| formula | symmetry | system | method | remark | result |
|---|---|---|---|---|---|
| AlBeCdAgS4 | Pc | - | r2SCAN+rVV10 | - | crystal density 4.01 g/cm3; decomposition energy (negative if stable) 13 meV atom⁻¹; energy of cohesion 4.00 eV/atom |
| chromium niobium sulfide (Cr3Nb9S16) | P2_1 | (010) face | DFT-r2SCAN | - | r2SCAN energy change on adsorption of CH4 without dissociation -0.49 eV |
| Sn15Zn16TeO48 | R3 | - | r2SCANh | - | ΔEf -1.71 eV/atom |
| ThCr2Si2-type Zn2BaAs2 | - | - | r2SCANh | - | calculated direct gap Eg^dir 0.98 eV; crystal density 6.02 g/cm3; decomposition energy (negative if stable) 25 meV atom⁻¹ |
| LiLa3Mg2Ag3As6 | P1 | - | DFT-r2SCAN | - | crystal density 5.84 g/cm3; decomposition energy (negative if stable) 42 meV atom⁻¹; energy of cohesion 3.82 eV/atom; N(EF) 0.36 per eV per atom |
| Os2GaAl3 intermetallic | Amm2 | - | DFT-r2SCAN | - | calculated E_gap 0.43 eV |
| La2YTaO5Se2 | Cmcm | Ca on La's site | r2SCAN, against HSE06's band edges | - | acceptor CTL w.r.t. VBM 0.39 eV; energy separation between the deepest defect level and the nearest band edge 0.39 eV; acceptor-related emission peak energy 1.65 eV; classical capture barrier height in the configuration coordinate diagram 0.96 eV |
| Co3Rh4Ge | I4/mmm | (110) surface | DFT-r2SCAN | - | specific surface energy 1.84 J m-2 |
| scandium nickel arsenide (ScNiAs) | P6_3/mmc | - | DFT-r2SCAN | - | V/N 15.8 Å^3/atom |
| KNi4As2 | R-3m | - | DFT-r2SCAN | - | ΔEf -0.31 eV/atom |
| kotoite-type Cd3B2O6 | - | - | DFT-r2SCAN | - | total magnetic moment per atom 0.00 Bohr magnetons per atom |
| BaSiH4 | Pnma | - | DFT-r2SCAN | - | ΔEf -0.30 eV/atom |
| magnesium molybdenum oxide (MgMoO4) | P-1 | - | DFT-r2SCAN | - | total magnetic moment per atom 0.00 Bohr magnetons per atom |
| WTcIr2 intermetallic | P4/mmm | - | DFT-r2SCAN | - | crystal density 19.08 g/cm3; decomposition energy (negative if stable) 76 meV atom⁻¹; energy of cohesion 7.42 eV/atom; N(EF) 0.62 per eV per atom |
| yttrium bismuth oxide (YBiO4) | P2_1/c | (100) face | HSE06, as a correction to r2SCAN+rVV10 | about 1.6 eV more on a face of like energy; a learned potential puts a cut that couldn't be used 0.29 J/m² lower | HSE06 ionisation potential (IP) 6.52 eV; depth of the HSE06 conduction band edge below the vacuum level at the most stable surface 3.93 eV |
| Yb2Hf3O8 | P-1 | - | DFT-HSE06 | - | calculated E_gap 1.37 eV |